Formula; Symmetry; Method; Mixing energy relative to Ce and La in the Fm3̄m structure [meV per atom]; νH; Longitudinal sound velocity vl (polycrystalline) [km s⁻¹]; Polycrystalline transverse sound velocity [km s⁻¹]; θD from the mean sound velocity [K]
cubic Ce7 La1; Fm3̄m, no. 225; PET-OMat-S (machine-learned potential); 43.81; 0.137; 3.003; 1.948; 211.1